Calculated properties

Q: What does PBEsol+U give for CaHfV2O8 (I-4m2)?
A: The electron effective mass is 0.98 m_0.

Task: estimate the optPBE-vdW result for InGa2Al2Sb5 (Cm).
Answer: electron effective mass 0.03 m_0